First-principles data

1. LaIr2In2 intermetallic [#139]: PET-MAD-S 1.6 (machine-learned potential) VRH shear modulus G 21.88 GPa, VRH Young's modulus 61.64 GPa, elastic stiffness c11 151.8 GPa, elastic stiffness c12 77.08 GPa, elastic stiffness c13 100.5 GPa, elastic stiffness c33 159.4 GPa
2. lanthanum yttrium gallium nitride La2YGa3N6 [#5]: PET-OMAD-S (machine-learned potential) VRH shear modulus G 49.84 GPa, VRH Young's modulus 133.0 GPa, highest zone-center phonon frequency of the computed cell 727.1 cm⁻¹, mixing enthalpy with respect to P3121 LaGaN2 and P3121 YGaN2 -0.672 meV atom⁻¹, Poisson's ratio νH in the Hill approximation 0.335, speed of sound (longitudinal, polycrystalline) 5.645 km/s
3. Ge3 Mg2 O8 [#186]: PBEsol VRH shear modulus G 71.70 GPa, VRH Young's modulus 185.9 GPa, elastic stiffness c11 323.1 GPa, elastic stiffness c12 126.4 GPa
4. S3 Se1 V3 [#8]: MACE-MPA-0 (machine-learned potential) VRH shear modulus G 56.14 GPa, VRH Young's modulus 134.4 GPa, highest zone-center phonon frequency of the computed cell 334.6 cm⁻¹, mixing enthalpy with respect to C2/m V3Se4 and C2/m V3S4 4.817 meV atom⁻¹, Poisson's ratio νH in the Hill approximation 0.197, speed of sound (longitudinal, polycrystalline) 5.568 km/s